formula	symmetry	system	functional	remark	formation energy [eV]
Y8Ni	P-62m, hexagonal	neutral Y vacancy defect (13-fold site), 27-atom cell, Ni-rich	DFT (PBEsol)	-	1.65
ordered MoS0.5SeTe0.5	P3m1, trigonal	neutral S vacancy defect, 24-atom cell, from the pure elements	rMS-RPBEl	doubtful: it includes the strain energy of another functional's geometry	3.07
Mg7In	C2/m, monoclinic	neutral Mg vacancy defect (next to 2 In and 10 Mg), 32-atom cell, In-rich	DFT (PBEsol)	-	0.78
TaVSi2As2	P4mm, tetragonal	neutral Si vacancy defect, 24-atom cell, from the pure elements	MACE-MPA-0 (machine-learned potential)	-	2.03
Sr2Cu4Ga3Sn	P-4m2, tetragonal	neutral Ga vacancy defect (4-fold site), 30-atom cell, from the pure elements	r2SCAN meta-GGA	-	1.07
IrCo3Si2	Pmc21	neutral Si-on-Ir antisite, 24-atom cell, from the pure elements	DFT (PBEsol)	-	0.33
Sc6Sn2O	P-3m1	neutral H interstitial, 27-atom cell, from the pure elements	DFT (PBEsol)	-	-0.80
Pt2GeSi2	P-1, triclinic	neutral Si vacancy defect (5-fold site), 30-atom cell, from the pure elements	PET-OMAD-S (machine-learned potential)	-	2.13
Sr2Rh4Sn3Bi	P-4m2, tetragonal	neutral Sn vacancy defect (4-fold site), 30-atom cell, from the pure elements	r2SCAN meta-GGA	-	1.69
Mn2CoPtNi2Al2	P-4m2, tetragonal	neutral Mn antisite on the Co site, 32-atom cell, from the pure elements	r2SCAN meta-GGA	doubtful: it includes the strain energy of another functional's geometry	1.36
MgScPd6	P4/mmm, tetragonal	neutral Mg vacancy defect, 32-atom cell, from the pure elements	BEEF-vdW	doubtful: it includes the strain energy of another functional's geometry	2.84
Ni8Ge3Si	Imm2	neutral Ni vacancy (site 1 of 5), 36-atom cell, from the pure elements	HSE06 hybrid DFT	doubtful: it includes the strain energy of another functional's geometry	0.21
YSc2AlN4	R-3m, rhombohedral	neutral Al antisite on the Y site, 32-atom cell, from the pure elements	r²SCAN+rVV10	-	1.93
ZrIrGa5	P4/mmm, tetragonal	neutral Ir vacancy defect, 28-atom cell, from the pure elements	PET-OMat-S (machine-learned potential)	-	1.85
Nb4VC2N3	Amm2	neutral N vacancy (site 3 of 3), 50-atom cell, from the pure elements	DFT (PBEsol)	-	3.23
rock-salt CeO	-	neutral O vacancy defect, 32-atom cell, Ce-rich	r²SCAN+D3(BJ)+SOC	doubtful: it includes the strain energy of another functional's geometry	0.97
InScO3	R3m, rhombohedral	neutral O vacancy defect (site 1 of 3), 35-atom cell, from the pure elements	DFT-LDA	doubtful: it includes the strain energy of another functional's geometry	6.81
ordered Ta0.5Nb0.5Co2	P-6m2, hexagonal	neutral Nb vacancy defect, 36-atom cell, from the pure elements	r²SCAN+rVV10	-	2.40
YSc4InN6	P3m1, trigonal	neutral In antisite on the Sc site (site 1 of 4), 36-atom cell, from the pure elements	r2SCAN meta-GGA	-	4.60
NbWTi2C4	R-3m, rhombohedral	neutral Nb vacancy defect, 32-atom cell, from the pure elements	DFT (PBEsol)	-	6.63
Ga4AlAs5	I-4m2	neutral Ga-on-Al antisite, 50-atom cell, from the pure elements	DFT (PBEsol)	-	0.23
Zr2TiPdTe8	-	neutral Ti antisite on the Zr site (site 2 of 2) in a sheet, 36-atom cell, from the pure elements	SevenNet-0 (machine-learned potential)	-	0.46
CdO	Pmmn, orthorhombic	neutral O vacancy defect (site 1 of 2), 24-atom cell, Cd-rich	DFT (PBEsol)	-	0.49
MnZn2O3	Cc	neutral H interstitial, 36-atom cell, from the pure elements	r2SCAN meta-GGA	-	1.42
W2Ag2CuAl3	P4mm, tetragonal	neutral Cu antisite on the Ag site, 32-atom cell, from the pure elements	DFT (PBEsol)	-	-0.34
Fischer's salt (K3CoN6O12)	-	neutral O vacancy defect, 44-atom cell, from the pure elements	r²SCAN+rVV10	-	2.25
Mg6ZnIn2	P-62m, hexagonal	neutral In antisite on the Mg site (13-fold site), 27-atom cell, from the pure elements	TM	doubtful: it includes the strain energy of another functional's geometry	0.20
AgCuHgGeTe4	I-4	neutral Te-on-Ge antisite, 32-atom cell, from the pure elements	DFT (PBEsol)	-	1.31
ordered W0.5Mo0.5Se1.5Te0.5	P-6m2, hexagonal	neutral Se vacancy defect (site 1 of 3), 48-atom cell, from the pure elements	rVV10	-	3.05
MgPt3	Cmmm, orthorhombic	neutral Mg antisite on the Pt site (next to 4 Mg and 8 Pt), 32-atom cell, Pt-rich	r2SCAN meta-GGA	-	1.77
Hf6CuAs2	P31m, trigonal	neutral Hf vacancy defect (11-fold site), 27-atom cell, from the pure elements	r2SCAN meta-GGA	-	2.98
La5Si2Te	Fmmm	neutral Si-on-Te antisite, 32-atom cell, from the pure elements	r2SCAN meta-GGA	doubtful: this method may have relaxed the cell to another structure than the given one	1.97